[LAK on r²SCAN geometries] non-crystalline InGaZnO4, Ga atom (bonded to 4 O; 3.97 Å from the defect) at interstitial H (charge -1; as H on metal; nearest metals Zn at 1.6 Å, Zn at 1.7 Å, Ga at 2.5 Å, Ga at 2.8 Å and In at 3.5 Å) (remark: such values missed their lab check; a learned potential made the glass; usually not the lowest form at this charge; includes a lasting rearrangement of the glass): quadrupole coupling C_Q of ⁷¹Ga = 14.3 MHz